DFT results

Within LDA, zinc-blende BeO is found to have a relative energy vs. the P42/mnm polymorph of -18.09 meV atom⁻¹.